Calculated properties

HISS run on Tl3VSe4 [I-43m] finished: calculated direct gap E_g,dir = 2.656 eV
r2SCAN+D3(BJ)-ATM run on CsRbLi2Hg2Se4 [Cmm2] finished: orientationally averaged electronic relative permittivity ε_r,∞ = 4.481, static refractive index n(0) averaged over directions = 2.117
PBEsol run on HfTi2In [Pmmm] finished: Hill-averaged Poisson ratio = 0.317, v_L (polycrystal) = 4.419 km s⁻¹, speed of sound (shear waves, polycrystal) = 2.287 km s⁻¹, Debye temperature derived from elastic moduli = 287.0 K
r²SCAN run on Ti4Bi2Sb5As [Amm2], +2.4% biaxial strain in the (010) plane, other dimensions held finished: DOS near E_F (about ±0.4 eV) = 0.428 states/eV per atom, E(ε) − E(0) = 16.03 meV/atom, direction-averaged in-plane stress σ_ip (positive for tension) = 4.598 GPa
SevenNet-0 (machine-learned potential) run on TiMoNi2Zn2 [P-3m1] (remark: without LO-TO splitting) finished: highest-frequency Γ mode without LO–TO splitting = 226 cm⁻¹
HSE06 run on InNbO4 [Cmmm] finished: calculated direct gap E_g,dir = 3.671 eV
PET-MAD-S 1.6 (machine-learned potential) run on KNa2Au3P2 [R-3m], strained +4.5% in shear between [1-100] and [0001] finished: E(ε) − E(0) = 2.350 meV/atom, τ = 0.724 GPa
HLE16 run on FrK4Br5 [Immm], +3.6% uniaxial strain along [010] finished: orientationally averaged electronic relative permittivity ε_r,∞ = 2.064, static refractive index n(0) averaged over directions = 1.437
r²SCAN run on ZrAu4 [I4/m] finished: crystallographic density D_x = 16.18 g/cm^3, average nearest-neighbour interatomic distance = 2.888 Å, a-axis lattice constant = 6.633 Å, unit-cell edge length c = 4.100 Å, mean bond length between the Zr site and its 12 nearest neighbours = 2.932 Å
AM05 run on KRhTe2 [P-3m1] finished: ΔH_f = -0.57 eV/atom
HISS run on Pb2Cd2S3Te [Pm] finished: speed of sound (shear waves, polycrystal) = 1.313 km s⁻¹, Debye temperature derived from elastic moduli = 141.8 K
PET-MAD-S 1.6 (machine-learned potential) run on Tl2H2I3Br [Fmm2], +1% biaxial strain parallel to (001) finished: volume per atom = 33.0 Å³ per atom
MS2 run on Ti2SiSb3 [P-4m2] finished: volume per atom = 19.4 Å³ per atom
HSEsol run on MgVGe [P4/nmm], external pressure of 4 GPa finished: volume per atom = 15.6 Å³ per atom
SevenNet-0 (machine-learned potential) run on Mo3Ru4Al [Cmmm] finished: lowest Γ-point phonon frequency excluding acoustic modes (imaginary reported as negative) = 64.37 cm⁻¹
r²SCAN run on Na3HgF6 [R3] finished: lowest Γ-point phonon frequency excluding acoustic modes (imaginary reported as negative) = 13.17 cm⁻¹